DFT results

Formula & Case & Theory & Remark & Result \\
\hline
amorphous InGaZnO$_4$ generated with a cooling rate of 3 K/ps & O atom (bonded to 1 In and 3 Zn at 1.96 to 2.20 Å), quenched sample no. 7, free of defects & r2SCAN with semicore states & such values missed their lab check; a learned potential made the glass & quadrupole coupling C_Q of ¹⁷O -2.04 MHz \\
isolated system of one neutral calcium atom and one neutral tellurium atom & collision: head-on, energy: CM frame, electronic state: lowest found & scalar-relativistic ωB97M-V & not checked against measurements & distance of closest approach (at 1000 eV) 0.607 Å; distance of closest approach (at 3000 eV) 0.4148 Å \\
(110) surface of germanium with every outermost atom terminated by a single hydrogen atom & etch step (*Ge)(*GeH)2GeH + HF(g) + H2O(g) → (*Ge)(*GeH)2GeF + H2(g) + H2O(g) (HF replacing H, with H2O as the proton's relay), 1.36 nm² slab model & RPBE//r2SCAN+rVV10 & not checked against measurements & co-adsorption energy of both molecules before reaction (negative if bound) -0.26 eV; reaction energy (from the separated reactants to the separated products) -0.34 eV; reaction energy (from the separated reactants to the adsorbed products, before desorption) -0.38 eV; desorption energy of both gaseous products 0.04 eV \\
Si2=N• dangling bond near the Si$_2$N$_2$O/Si(001) interface & 4.6 Å into the amorphous Si2N2O from interface 1, total charge 0, reaction: N-H → bare N + H on a nearby anion & r2SCAN + harmonic transition-state theory & one path at one site in one model; only H's modes are counted; no tunnelling; not checked against measurements & kinetic isotope effect on the forward rate, hydrogen over deuterium (at 125 °C) 3.4; kinetic isotope effect on the forward rate, hydrogen over deuterium (at 400 °C) 2.3; kinetic isotope effect on the reverse rate, hydrogen over deuterium (at 125 °C) 3.7; kinetic isotope effect on the reverse rate, hydrogen over deuterium (at 400 °C) 2.3 \\
In-Ga-Zn oxide (amorphous, 1:2:1 metal atomic ratio) & Ga atom (bonded to 4 O at 1.81 to 1.89 Å) (the 3rd highest in coupling of 3 such), quenched sample no. 4, free of defects & HSE06 on r2SCAN geometries & such values missed their lab check; a learned potential made the glass & quadrupole coupling C_Q of ⁷¹Ga -14.9 MHz \\
dissociative (e,2e) ionization of gas-phase HCOOH to OH⁺ and neutral HCO & parent molecule: formic acid & r2SCAN-D4//ωB97X-D3(BJ) & - & thermochemical threshold energy at 0 K 17.54 eV \\
isolated Si adatom on clean β-Si$_3$N$_4$(0001) & - & rev-vdW-DF2 & the same calculation in r2SCAN+rVV10 missed its lab check on barriers; the adatom is metastable, as it's lower once it enters or rearranges the surface; it may sink or react before it hops; the surface is metastable, as it has a lower form & hopping diffusion barrier in the easiest direction 1.194 eV \\
the gas-phase dissociative electron attachment e⁻ + AcOMe → CH3C(O)OCH2 + H⁻ & parent molecule: methyl acetate & r2SCAN-D4//ωB97X-D3(BJ) & not checked against measurements; a structure keeps a stray imaginary mode & thermochemical threshold energy at 0 K 3.28 eV \\